According to HSE06, Ge on Hf's site in HfSiO4 (I41/amd) (charge -1, spin 1/2, about C2v symmetry, nucleus: Hf with 8 O at 2.10 to 2.26 Å, 6.59 Å from the atom with the most spin, mean of 4 alike) (remark: this charge is never the stable one; the isotropic part lacks core polarization) has an isotropic ¹⁷⁷Hf hyperfine coupling a of 3.03 MHz and an axial ¹⁷⁷Hf hyperfine coupling b (A∥ = a + 2b) of 0.20 MHz.
At the HSE06 level, interstitial oxygen adjacent to interstitial oxygen in ordered Hf0.5Zr0.5O2 (Pc, monoclinic) (polar orthorhombic phase, Hf and Zr in alternate (001) planes, charge +1, spin 1/2, about C1 symmetry, nucleus: Hf with 8 O at 2.05 to 2.36 Å, 2.19 Å from the atom with the most spin) (remark: this charge is never the stable one; the isotropic part lacks core polarization) shows an isotropic ¹⁷⁷Hf hyperfine coupling a of -9.04 MHz and an axial ¹⁷⁷Hf hyperfine coupling b (A∥ = a + 2b) of -0.34 MHz.
According to HSE06, yttrium substituting for hafnium in monoclinic HfO2 (charge 0, spin 1/2, about C1 symmetry, nucleus: Hf with 7 O at 2.05 to 2.25 Å, 3.52 Å from the atom with the most spin) (remark: a lower, rearranged state exists; the isotropic part lacks core polarization) has an isotropic ¹⁷⁷Hf hyperfine coupling a of -2.36 MHz and an axial ¹⁷⁷Hf hyperfine coupling b (A∥ = a + 2b) of -0.05 MHz.